Relaxed structures from a DFT study of interstitial H near the interface of ZrO2/SiO2 on Si(001)

They can include metastable forms and reference structures, such as a clean host or a free molecule. Learned potentials proposed many of the starting structures, and made any amorphous part.

A periodic cell (H5O130Si122Zr33, charge +1), relaxed in r2SCAN:
290
Lattice="10.8885 0 0 0 10.8885 0 1.0815 -0.3679 38.1182" pbc="T T T"
O 2.857 2.735 0.127
O 8.321 8.115 0.201
Si 4.026 3.87 0.292
Si 9.45 9.284 0.313
Si 1.6 1.738 0.437
Si 1.983 7.048 0.434
Si 4.088 9.377 0.432
Si 7.207 6.972 0.519
Si 7.502 1.823 0.583
Si 9.182 3.591 0.62
Si 2.828 0.055 1.631
Si 0.231 8.162 1.586
Si 8.463 0.038 1.736
Si 5.667 2.8 1.669
Si 8.312 5.392 1.823
Si 3.026 5.461 1.752
Si 5.63 8.197 1.754
Si 0.104 2.772 1.865
Si 4.269 1.388 2.993
Si 9.779 6.803 3.033
Si 1.53 9.545 3.028
Si 1.556 4.16 3.098
Si 7.023 9.58 3.067
Si 9.779 1.307 3.209
Si 6.923 4.114 3.181
Si 4.343 6.811 3.151
Si 5.624 0.037 4.405
Si 2.926 2.743 4.4
Si 2.913 8.198 4.41
Si 8.396 8.178 4.395
Si 0.251 -0.038 4.516
Si 8.347 2.717 4.462
Si 0.214 5.497 4.468
Si 5.645 5.477 4.559
Si 1.604 1.381 5.815
Si 6.981 1.371 5.804
Si 4.25 4.088 5.825
Si 9.731 4.1 5.801
Si 7.055 6.847 5.833
Si 1.569 6.854 5.808
Si 9.732 9.508 5.819
Si 4.283 9.552 5.789
Si 8.361 0.007 7.14
Si 2.949 0.026 7.186
Si 0.213 2.738 7.159
Si 5.637 2.738 7.163
Si 2.911 5.48 7.161
Si 8.392 5.46 7.19
Si 0.205 8.169 7.188
Si 5.66 8.202 7.166
Si 9.717 1.37 8.504
Si 1.563 4.124 8.52
Si 6.999 4.091 8.525
Si 4.294 6.817 8.521
Si 1.569 9.536 8.527
Si 7.028 9.556 8.533
Si 4.315 1.387 8.55
Si 9.745 6.817 8.565
Si 5.695 0.033 9.898
Si 11.057 -0.012 9.859
Si 8.348 2.716 9.881
Si 2.957 2.793 9.865
Si 5.65 5.455 9.891
Si 11.1 5.453 9.914
Si 2.951 8.188 9.886
Si 8.369 8.187 9.908
Si 1.564 1.388 11.103
Si 9.686 4.093 11.226
Si 4.356 9.542 11.229
Si 7.029 1.367 11.318
Si 4.319 4.112 11.303
Si 1.587 6.829 11.251
Si 6.992 6.824 11.254
Si 9.707 9.546 11.3
Si 2.97 0.094 12.432
Si 11.063 2.664 12.464
Si 2.968 5.521 12.638
Si 8.344 5.471 12.608
Si 11.112 8.183 12.613
Si 8.332 -0.029 12.731
Si 5.681 2.737 12.691
Si 5.683 8.188 12.665
Si 1.531 4.047 13.745
Si 1.674 9.615 13.779
Si 4.284 1.317 13.964
Si 9.79 1.334 13.963
Si 9.736 6.825 13.97
Si 7.021 4.127 14.063
Si 4.26 6.919 14.083
Si 7.004 9.491 14.191
Si 2.628 2.522 15.097
Si 10.944 5.192 15.109
Si 0.565 0.194 15.197
Si 8.738 2.98 15.225
Si 3.284 8.774 15.249
Si 5.86 5.769 15.348
Si 5.095 10.406 15.277
Si 8.241 7.856 15.497
O 1.574 1.399 15.659
O 9.852 4.095 15.731
O 7.063 6.774 15.814
H 0.847 5.82 16.191
O 3.069 3.342 16.435
O 8.183 2.208 16.561
O 11.202 10.252 16.599
H 5.364 -0.05 16.68
O 2.491 8.642 16.718
O 5.133 5.398 16.764
O 8.908 8.115 16.992
Si 1.288 9.359 17.557
Si 2.597 3.393 17.977
O 6.475 3.537 17.982
O 10.032 5.931 18.029
Si 7.876 2.729 18.055
O 1.073 3.988 18.105
Si 5.314 4.646 18.167
Si 9.79 7.522 18.224
O 11.229 8.256 18.269
O 2.676 1.908 18.593
O 9.231 3.495 18.558
O 3.825 4.215 18.68
Si 10.512 4.513 18.664
O 1.976 10.257 18.72
O 7.517 1.507 19.029
O 5.933 5.578 19.349
Si 2.072 0.761 19.531
O 9.02 7.757 19.671
O 0.573 1.271 19.929
O 6.677 10.108 20.043
O 10.75 4.761 20.246
Si 7.561 0.568 20.32
O 9.144 0.247 20.563
O 2.951 0.578 20.881
Si 6.368 5.188 20.856
Si 10.429 1.028 21.12
O 7.828 4.565 21.151
Si 9.21 8.009 21.261
Zr 5.977 8.805 21.331
O 5.289 4.135 21.499
O 6.341 6.652 21.577
O 10.369 8.99 21.641
O 7.077 1.242 21.705
Zr 9.742 4.47 21.847
O 3.262 5.74 21.759
O 10.052 2.407 21.959
O 4.13 8.229 21.988
O 9.362 6.608 22.128
O 7.852 8.571 22.072
O 2.839 3.133 22.212
O 1.535 7.656 22.249
Si 3.896 4.338 22.259
O 11.152 0.313 22.398
Si 3.01 7.163 22.465
O 5.372 10.289 22.632
Zr 3.142 1.024 22.794
O 11.312 4.785 23.227
Zr 0.69 9.225 23.192
Zr 7.591 6.62 23.368
O 2.591 9.952 23.376
Zr 6.588 0.856 23.593
O 4.883 1.941 23.667
O 1.657 1.816 23.905
O 3.871 4.547 23.929
O 6.468 4.994 23.913
Zr 10.459 1.551 24.038
O 8.864 4.864 24
O 8.431 1.986 24.101
O 3.339 7.173 24.136
O 5.892 7.602 24.131
Zr 4.444 9.186 24.204
Zr 1.864 3.837 24.269
Zr 10.422 6.016 24.814
O 8.73 7.451 24.848
O 11.457 7.837 24.776
O 10.64 10.613 24.824
O 6.243 10.136 24.965
Zr 7.534 3.614 25.128
Zr 5.047 5.922 25.07
O 3.726 0.314 25.207
O 11.001 3.087 25.383
O 6.578 1.669 25.639
O 1.384 5.475 25.568
Zr 4.535 2.196 25.818
O 2.723 3.084 26.122
O 5.603 4.007 26.062
Zr 2.128 7.327 26.109
O 3.729 8.744 26.133
O 6.72 6.25 26.419
O 3.771 6.021 26.639
O 8.605 9.769 26.608
O 9.768 5.966 26.691
Zr 6.804 -0.245 26.848
Zr 8.303 7.579 26.856
Zr 10.523 10.411 26.896
O 1.484 0.791 27.019
O 8.016 3.727 27.04
O 1.289 9.13 26.994
Zr 3.045 10.454 27.027
O 9.943 1.459 27.154
Zr 0.94 2.741 27.273
O 4.723 0.885 27.489
O 6.507 8.802 27.679
Zr 6.517 4.895 28.003
O 1.843 6.818 28.143
O 9.989 7.927 28.106
O 7.267 1.108 28.335
O 10.403 3.907 28.349
Zr 8.893 2.47 28.543
Zr 3.38 5.454 28.548
O 4.88 3.651 28.593
O 2.195 3.817 28.717
O 8.022 6.187 28.672
Zr 9.964 5.876 28.881
O 5.23 6.367 28.936
O 2.805 9.6 28.999
O 10.565 10.282 29.026
Zr 0.84 8.495 29.123
Zr 5.606 1.87 29.344
O 11.723 1.769 29.504
Zr 5.82 8.284 29.53
O 7.294 3.46 29.55
O 5.417 10.391 29.828
O 3.731 1.402 30.053
O 11.035 6.973 30.285
Zr 2.262 2.73 30.419
O 9.232 1.858 30.462
O 3.088 5.854 30.585
O 7.406 8.187 30.583
Zr 3.614 10.247 30.673
Zr 10.803 0.408 30.768
H 3.513 6.722 30.754
O 9.527 4.695 30.913
O 4.391 8.344 31.062
O 0.982 9.384 31.054
O 5.849 2.497 31.406
Zr 7.92 3.266 31.575
O 1.115 3.904 31.706
O 1.844 0.941 31.822
O 3.566 3.558 32.036
Si 10.582 4.592 32.12
Si 7.678 8.432 32.156
O 7.034 4.96 32.256
O 9.146 7.907 32.448
Zr 11.14 7.961 32.388
O 9.802 -0.001 32.46
O 7.362 9.978 32.504
Si 4.808 2.71 32.643
O 2.392 7.333 32.631
Zr 2.527 5.29 32.69
O 7.82 1.731 32.819
O 11.205 5.897 32.83
O 3.254 9.921 32.864
O 6.491 7.615 32.99
Si 8.342 0.243 33.125
O 4.16 1.28 33.052
Si 2.714 0.539 33.168
O 9.851 3.603 33.218
O 4.713 5.997 33.198
Si 6.368 5.956 33.312
Zr 4.1 8.037 33.303
O 5.374 3.407 34.004
O 11.166 8.809 34.17
O 1.913 0.77 34.514
O 2.426 5.255 34.627
O 8.21 0.076 34.742
O 7.198 5.838 34.704
Si 10.01 3.456 34.894
O 3.446 7.639 35.119
O 11.527 2.899 35.248
O 8.806 2.522 35.386
O 9.654 4.933 35.434
O 9.249 7.487 35.44
O 3.465 2.568 35.496
Si 5.088 2.85 35.542
O 6.192 1.638 35.641
Si 1.952 1.953 35.645
Si 10.727 8.189 35.595
Si 7.797 1.289 35.736
Si 8.498 6.068 35.675
Si 2.422 6.481 35.7
O 11.81 7.03 35.916
O 5.413 3.839 36.795
O 10.79 9.259 36.831
O 1.867 1.262 37.099
O 2.812 5.876 37.144
O 8.126 0.846 37.237
O 7.886 5.979 37.17
H 5.804 9.57 37.324
H 10.728 3.644 37.398
O 4.084 7.87 38.079

A periodic cell (H5O130Si122Zr33, net moment 1 μB), relaxed in r2SCAN:
290
Lattice="10.8885 0 0 0 10.8885 0 1.0815 -0.3679 38.1182" pbc="T T T"
O 2.866 2.761 0.163
O 8.323 8.141 0.21
Si 4.042 3.89 0.306
Si 9.462 9.302 0.287
Si 1.6 1.771 0.445
Si 2.002 7.076 0.405
Si 4.104 9.412 0.441
Si 7.195 7.009 0.51
Si 7.515 1.831 0.599
Si 9.189 3.607 0.635
Si 2.83 0.08 1.635
Si 0.244 8.179 1.567
Si 8.487 0.049 1.741
Si 5.679 2.813 1.679
Si 3.034 5.491 1.744
Si 8.306 5.417 1.811
Si 5.636 8.227 1.77
Si 0.109 2.795 1.885
Si 4.277 1.404 2.999
Si 9.786 6.821 3.018
Si 1.536 9.558 3.024
Si 1.57 4.185 3.1
Si 7.04 9.6 3.075
Si 9.792 1.32 3.221
Si 6.934 4.133 3.183
Si 4.349 6.83 3.154
Si 5.635 0.053 4.411
Si 2.936 2.762 4.404
Si 2.918 8.214 4.412
Si 8.409 8.19 4.396
Si 0.263 -0.028 4.522
Si 8.356 2.732 4.466
Si 0.218 5.517 4.465
Si 5.651 5.492 4.562
Si 1.615 1.393 5.818
Si 6.989 1.386 5.81
Si 4.26 4.102 5.831
Si 9.742 4.113 5.803
Si 1.575 6.868 5.81
Si 7.066 6.858 5.834
Si 9.743 9.518 5.825
Si 4.293 9.565 5.792
Si 8.369 0.017 7.143
Si 2.959 0.037 7.191
Si 0.222 2.748 7.162
Si 5.646 2.749 7.17
Si 2.917 5.491 7.163
Si 8.401 5.469 7.193
Si 0.213 8.178 7.195
Si 5.669 8.211 7.168
Si 9.727 1.377 8.507
Si 1.571 4.131 8.524
Si 7.01 4.099 8.531
Si 4.304 6.825 8.523
Si 1.58 9.545 8.532
Si 7.037 9.564 8.537
Si 4.325 1.395 8.557
Si 9.754 6.823 8.57
Si 5.702 0.038 9.905
Si 11.066 -0.006 9.863
Si 8.358 2.72 9.886
Si 2.965 2.799 9.87
Si 5.658 5.461 9.895
Si 11.107 5.456 9.921
Si 2.96 8.193 9.891
Si 8.377 8.192 9.912
Si 1.575 1.391 11.109
Si 9.697 4.093 11.234
Si 4.364 9.544 11.237
Si 7.039 1.37 11.324
Si 4.329 4.117 11.309
Si 1.597 6.831 11.255
Si 7 6.828 11.259
Si 9.717 9.549 11.303
Si 2.976 0.093 12.441
Si 11.077 2.664 12.473
Si 2.977 5.524 12.645
Si 8.349 5.469 12.612
Si 11.121 8.184 12.617
Si 8.341 -0.029 12.735
Si 5.688 2.738 12.696
Si 5.692 8.188 12.675
Si 1.548 4.045 13.755
Si 1.681 9.613 13.791
Si 4.293 1.315 13.969
Si 9.803 1.328 13.968
Si 9.747 6.819 13.968
Si 7.024 4.129 14.07
Si 4.268 6.921 14.095
Si 7.017 9.489 14.198
Si 2.641 2.518 15.111
Si 10.956 5.19 15.113
Si 0.572 0.185 15.217
Si 8.745 2.975 15.22
Si 3.292 8.776 15.265
Si 5.107 10.406 15.284
Si 5.861 5.766 15.367
Si 8.257 7.847 15.498
O 1.579 1.396 15.653
O 9.861 4.09 15.715
O 7.07 6.772 15.807
H 0.861 5.819 16.191
O 8.191 2.193 16.542
O 3.084 3.318 16.453
O 11.221 10.25 16.62
H 5.38 -0.044 16.683
O 2.505 8.647 16.73
O 5.133 5.412 16.782
O 8.937 8.091 16.979
Si 1.303 9.356 17.59
O 6.493 3.545 17.938
Si 7.876 2.708 18.044
Si 2.609 3.358 18.002
O 10.056 5.896 18.006
O 1.083 3.953 18.106
Si 5.325 4.636 18.18
Si 9.807 7.486 18.221
O 11.242 8.232 18.264
O 9.239 3.462 18.542
O 2.699 1.875 18.612
O 3.839 4.194 18.685
Si 10.521 4.482 18.674
O 1.994 10.241 18.752
O 7.468 1.476 18.977
O 5.948 5.548 19.367
Si 2.112 0.74 19.593
O 9.008 7.7 19.644
O 0.615 1.256 19.972
O 6.695 10.034 19.965
Si 7.583 0.493 20.241
O 10.755 4.746 20.244
O 9.181 0.206 20.394
O 2.979 0.562 20.934
Si 6.398 5.161 20.878
Si 10.398 0.992 21.093
O 7.855 4.535 21.149
Si 9.229 7.972 21.234
Zr 5.995 8.772 21.309
O 5.328 4.107 21.526
O 10.442 8.906 21.539
O 7.164 1.142 21.649
O 6.368 6.63 21.585
O 3.313 5.685 21.83
O 10.025 2.379 21.912
Zr 9.773 4.442 21.875
O 4.145 8.182 22.005
O 7.886 8.57 22.044
O 9.361 6.585 22.122
O 2.863 3.114 22.243
Si 3.952 4.285 22.326
O 1.551 7.587 22.268
O 10.976 0.223 22.405
Si 3.029 7.115 22.497
O 5.409 10.235 22.583
Zr 3.185 1.039 22.888
O 11.325 4.782 23.226
Zr 0.688 9.179 23.168
Zr 7.615 6.621 23.383
O 2.561 9.908 23.351
Zr 6.643 0.811 23.54
O 5.03 1.951 23.505
O 1.536 1.765 23.82
Zr 10.412 1.487 24.032
O 8.414 1.996 24.047
O 3.941 4.461 24.005
O 8.879 4.86 24.006
O 6.49 5.012 23.955
O 5.904 7.592 24.137
O 3.356 7.133 24.166
Zr 4.445 9.172 24.162
Zr 1.873 3.743 24.278
Zr 10.461 5.982 24.834
O 11.467 7.81 24.775
O 10.605 10.558 24.847
O 8.731 7.443 24.87
O 6.225 10.123 24.929
O 3.728 0.355 25.059
Zr 7.535 3.59 25.102
Zr 5.051 5.942 25.111
O 10.936 3.081 25.355
O 6.573 1.672 25.584
Zr 4.478 2.294 25.598
O 1.419 5.467 25.591
O 2.643 3.033 26.107
O 5.632 4.048 26.104
Zr 2.139 7.337 26.128
O 3.697 8.801 26.084
O 6.666 6.334 26.502
O 8.534 9.778 26.63
O 9.777 6.001 26.716
O 3.847 6.118 26.741
Zr 6.725 -0.157 26.794
Zr 8.289 7.614 26.87
Zr 10.472 10.369 26.907
O 1.421 0.771 26.991
O 8.003 3.735 27.03
O 1.284 9.126 27.004
Zr 3.051 10.535 26.955
O 9.881 1.431 27.162
Zr 0.873 2.717 27.239
O 4.706 0.894 27.425
O 6.374 8.901 27.689
Zr 6.529 4.861 27.956
O 9.975 8.009 28.094
O 1.792 6.817 28.172
O 7.224 1.139 28.33
O 10.345 3.922 28.353
O 2.135 3.785 28.515
Zr 8.866 2.463 28.557
O 4.859 3.76 28.637
Zr 3.26 5.407 28.596
O 8.027 6.185 28.678
Zr 9.962 5.897 28.868
O 2.863 9.667 28.955
Zr 0.862 8.547 29.105
O 10.599 10.34 29.053
Zr 5.543 1.894 29.32
O 5.205 6.421 29.259
O 7.267 3.471 29.549
O 0.838 1.884 29.563
Zr 5.778 8.626 29.578
O 5.372 -0.277 29.913
O 3.647 1.521 30.016
H 5.246 6.069 30.166
O 11.022 7.039 30.279
Zr 2.293 2.977 30.411
O 9.201 1.867 30.476
O 2.921 5.153 30.545
O 7.401 8.347 30.54
Zr 3.439 10.388 30.702
Zr 10.849 0.504 30.768
O 9.525 4.684 30.94
O 1.085 9.435 31.027
O 4.386 8.567 31.105
O 5.81 2.522 31.418
Zr 7.889 3.271 31.568
O 1.925 0.944 31.825
O 1.029 3.756 31.88
Si 7.707 8.478 32.127
Si 10.545 4.572 32.175
O 7.022 4.995 32.21
O 3.489 3.415 32.265
Zr 11.179 7.96 32.32
O 9.173 7.931 32.383
O 9.854 0.076 32.486
O 2.407 7.267 32.458
O 7.416 10.006 32.547
Si 4.818 2.631 32.708
Zr 2.509 5.233 32.663
O 7.809 1.755 32.843
O 11.203 5.902 32.807
O 6.511 7.632 32.921
O 3.132 9.894 32.935
Si 8.388 0.285 33.142
O 4.241 1.159 33.115
Si 2.721 0.544 33.215
O 4.726 5.999 33.154
Zr 4.058 8.037 33.188
O 9.751 3.667 33.3
Si 6.374 5.988 33.275
O 5.433 3.355 34.039
O 11.192 8.772 34.137
O 1.892 0.85 34.53
O 2.411 5.253 34.626
O 7.203 5.869 34.674
O 8.26 0.117 34.765
Si 9.975 3.501 34.952
O 3.396 7.658 35.039
O 11.501 2.953 35.297
O 9.24 7.523 35.431
O 3.478 2.598 35.535
O 8.782 2.565 35.477
O 9.633 4.971 35.521
Si 5.107 2.845 35.572
Si 10.737 8.189 35.567
O 6.193 1.618 35.725
Si 1.945 2.02 35.66
Si 8.475 6.113 35.672
Si 2.416 6.497 35.66
Si 7.806 1.295 35.775
O 11.799 7.027 35.939
O 5.438 3.85 36.818
O 10.794 9.27 36.808
O 1.861 1.317 37.118
O 2.844 5.917 37.116
O 7.83 6.06 37.162
O 8.149 0.822 37.27
H 5.836 9.612 37.346
H 10.76 3.657 37.425
O 4.107 7.904 38.08

A periodic cell (H5O130Si122Zr33, net moment 1 μB), relaxed in r2SCAN:
290
Lattice="10.8885 0 0 0 10.8885 0 1.0815 -0.3679 38.1182" pbc="T T T"
O 2.862 2.737 0.149
O 8.323 8.119 0.218
Si 4.029 3.874 0.288
Si 9.452 9.288 0.303
Si 1.601 1.741 0.437
Si 1.987 7.053 0.42
Si 4.096 9.384 0.44
Si 7.206 6.976 0.515
Si 7.502 1.825 0.576
Si 9.185 3.592 0.623
Si 2.829 0.058 1.635
Si 0.235 8.164 1.579
Si 8.466 0.04 1.731
Si 5.67 2.803 1.668
Si 3.025 5.465 1.746
Si 8.311 5.393 1.822
Si 5.633 8.198 1.761
Si 0.105 2.771 1.87
Si 4.274 1.389 2.994
Si 9.783 6.803 3.028
Si 1.532 9.542 3.028
Si 1.56 4.16 3.097
Si 7.029 9.581 3.068
Si 9.78 1.304 3.211
Si 6.926 4.113 3.183
Si 4.343 6.809 3.151
Si 5.628 0.035 4.408
Si 2.93 2.742 4.402
Si 2.914 8.195 4.413
Si 8.401 8.175 4.396
Si 0.253 -0.042 4.517
Si 8.349 2.713 4.465
Si 0.216 5.495 4.468
Si 5.645 5.474 4.561
Si 1.607 1.376 5.816
Si 6.985 1.366 5.809
Si 4.254 4.083 5.83
Si 9.735 4.095 5.803
Si 1.572 6.848 5.811
Si 7.059 6.842 5.833
Si 4.288 9.548 5.791
Si 9.737 9.502 5.823
Si 8.364 -0.001 7.145
Si 2.953 0.02 7.189
Si 0.217 2.731 7.163
Si 5.641 2.731 7.168
Si 2.913 5.472 7.165
Si 8.395 5.453 7.193
Si 0.208 8.161 7.193
Si 5.664 8.195 7.169
Si 9.722 1.36 8.508
Si 1.567 4.115 8.526
Si 7.005 4.082 8.53
Si 4.3 6.808 8.524
Si 1.575 9.527 8.532
Si 7.032 9.547 8.539
Si 4.319 1.379 8.556
Si 9.749 6.807 8.57
Si 5.698 0.023 9.906
Si 11.062 -0.023 9.864
Si 8.354 2.705 9.886
Si 2.961 2.782 9.873
Si 5.654 5.445 9.896
Si 11.103 5.441 9.922
Si 2.956 8.177 9.891
Si 8.373 8.175 9.915
Si 1.571 1.374 11.111
Si 9.692 4.077 11.236
Si 4.36 9.529 11.238
Si 7.035 1.356 11.325
Si 4.326 4.102 11.311
Si 1.593 6.817 11.257
Si 6.997 6.81 11.263
Si 9.714 9.533 11.305
Si 2.972 0.077 12.444
Si 11.073 2.648 12.476
Si 2.974 5.511 12.647
Si 8.345 5.45 12.618
Si 11.119 8.169 12.62
Si 8.339 -0.044 12.736
Si 5.686 2.725 12.699
Si 5.689 8.175 12.675
Si 1.545 4.031 13.755
Si 1.678 9.598 13.797
Si 4.29 1.301 13.97
Si 9.8 1.312 13.972
Si 9.745 6.802 13.97
Si 7.022 4.11 14.081
Si 4.264 6.91 14.096
Si 7.015 9.474 14.198
Si 2.641 2.506 15.111
Si 10.953 5.173 15.115
Si 0.57 0.172 15.222
Si 8.743 2.955 15.234
Si 3.292 8.766 15.272
Si 5.108 10.394 15.284
Si 5.858 5.757 15.368
Si 8.258 7.833 15.5
O 1.578 1.385 15.652
O 9.859 4.073 15.719
O 7.07 6.759 15.809
H 0.862 5.803 16.19
O 3.084 3.307 16.453
O 8.204 2.168 16.561
O 11.224 10.245 16.629
H 5.382 -0.055 16.683
O 2.511 8.649 16.74
O 5.121 5.414 16.781
O 8.941 8.081 16.98
Si 1.307 9.354 17.601
O 6.498 3.549 17.907
Si 2.612 3.349 18.003
O 10.064 5.891 18.006
Si 7.876 2.709 18.053
O 1.086 3.945 18.109
Si 5.327 4.632 18.174
Si 9.812 7.48 18.224
O 11.247 8.226 18.268
O 9.24 3.463 18.546
O 2.706 1.866 18.614
O 3.843 4.185 18.683
Si 10.525 4.478 18.678
O 1.992 10.239 18.768
O 7.451 1.507 19.019
O 5.954 5.537 19.361
Si 2.114 0.742 19.605
O 9.016 7.697 19.646
O 0.617 1.269 19.971
O 6.693 10.055 19.989
O 10.759 4.741 20.247
Si 7.581 0.512 20.274
O 9.182 0.224 20.404
Si 6.39 5.161 20.878
O 2.977 0.571 20.95
Si 10.406 1.003 21.098
O 7.848 4.54 21.157
Si 9.234 7.975 21.236
Zr 5.995 8.784 21.326
O 5.31 4.112 21.52
O 10.429 8.932 21.54
O 6.362 6.635 21.575
O 7.175 1.145 21.692
O 3.298 5.698 21.812
O 10.021 2.383 21.923
Zr 9.77 4.444 21.877
O 4.137 8.197 21.97
O 7.889 8.56 22.045
O 9.378 6.587 22.123
O 1.546 7.607 22.245
O 2.857 3.116 22.254
Si 3.934 4.3 22.319
O 11.009 0.249 22.406
Si 3.024 7.134 22.473
O 5.418 10.241 22.615
Zr 3.185 1.056 22.906
O 11.322 4.753 23.236
Zr 0.69 9.195 23.159
Zr 7.612 6.616 23.369
O 2.568 9.916 23.358
O 5.026 1.954 23.546
Zr 6.645 0.817 23.586
O 1.554 1.78 23.868
O 6.478 5.003 23.931
Zr 10.421 1.516 24.037
O 3.926 4.492 23.993
O 8.869 4.861 24
O 8.419 2.008 24.084
O 3.352 7.159 24.141
O 5.904 7.603 24.109
Zr 4.438 9.176 24.172
Zr 1.881 3.761 24.319
Zr 10.444 5.991 24.817
O 8.737 7.457 24.842
O 11.457 7.821 24.754
O 10.607 10.582 24.833
O 6.21 10.125 24.972
O 3.713 0.356 25.085
Zr 7.522 3.606 25.129
Zr 5.061 5.945 25.086
O 10.963 3.084 25.401
O 6.572 1.674 25.62
Zr 4.485 2.29 25.65
O 1.392 5.48 25.58
O 5.617 4.055 26.113
Zr 2.122 7.345 26.101
O 3.713 8.785 26.103
O 2.666 3.103 26.2
O 6.706 6.303 26.433
O 8.556 9.799 26.608
O 9.768 5.985 26.696
O 3.773 6.059 26.652
Zr 6.729 -0.201 26.838
Zr 8.291 7.619 26.841
Zr 10.484 10.399 26.888
O 1.437 0.799 26.995
O 8.011 3.754 27.04
O 1.273 9.143 26.977
Zr 3.039 10.522 26.959
O 9.9 1.452 27.167
Zr 0.902 2.753 27.281
O 4.7 0.885 27.449
O 6.482 8.825 27.684
Zr 6.499 4.924 27.999
O 1.822 6.837 28.142
O 9.985 7.975 28.076
O 7.23 1.132 28.345
O 10.368 3.923 28.367
Zr 8.857 2.485 28.525
Zr 3.369 5.472 28.546
O 4.838 3.711 28.632
O 8.02 6.217 28.67
O 2.144 3.869 28.751
Zr 9.955 5.904 28.853
O 5.217 6.398 28.949
O 2.797 9.634 28.95
O 10.552 10.299 29.039
Zr 0.846 8.524 29.096
Zr 5.554 1.897 29.293
O 11.717 1.785 29.502
O 7.264 3.485 29.543
Zr 5.806 8.314 29.517
O 5.381 10.406 29.826
O 3.701 1.421 30.052
O 11.007 7.021 30.282
Zr 2.247 2.763 30.415
O 9.215 1.881 30.46
O 3.071 5.89 30.592
O 7.395 8.223 30.578
Zr 3.569 10.261 30.642
H 3.502 6.758 30.747
Zr 10.789 0.435 30.752
O 9.505 4.711 30.932
O 1.018 9.413 31.041
O 4.361 8.362 31.064
O 5.833 2.505 31.398
Zr 7.896 3.279 31.547
O 1.104 3.929 31.717
O 1.822 0.975 31.833
O 3.559 3.589 32.035
Si 10.568 4.614 32.128
Si 7.667 8.461 32.147
O 7.021 4.974 32.26
Zr 11.13 7.988 32.35
O 9.792 0.008 32.454
O 9.135 7.94 32.452
O 7.345 10.004 32.512
Si 4.799 2.733 32.632
O 2.374 7.361 32.638
Zr 2.514 5.318 32.673
O 7.82 1.76 32.828
O 11.19 5.928 32.827
O 3.247 9.951 32.865
O 6.485 7.637 32.985
Si 8.336 0.266 33.115
O 4.141 1.318 33.074
Si 2.701 0.565 33.162
O 9.864 3.622 33.242
O 4.705 6.022 33.198
Si 6.359 5.98 33.303
Zr 4.09 8.067 33.273
O 5.366 3.426 34.003
O 11.163 8.819 34.16
O 1.908 0.788 34.521
O 2.42 5.275 34.621
O 8.216 0.096 34.739
O 7.193 5.862 34.702
Si 10.013 3.476 34.904
O 3.447 7.666 35.114
O 11.527 2.918 35.28
O 8.813 2.54 35.413
O 3.465 2.583 35.522
Si 5.087 2.865 35.532
O 9.649 4.948 35.457
O 9.248 7.503 35.451
O 6.194 1.657 35.645
Si 1.952 1.967 35.648
Si 10.73 8.201 35.578
Si 7.8 1.305 35.73
Si 8.491 6.085 35.669
Si 2.426 6.506 35.681
O 11.814 7.052 35.928
O 5.413 3.846 36.799
O 10.783 9.269 36.828
O 1.869 1.268 37.107
O 2.82 5.894 37.13
O 8.119 0.851 37.236
O 7.875 5.998 37.169
H 5.818 9.581 37.337
H 10.744 3.655 37.411
O 4.093 7.878 38.09
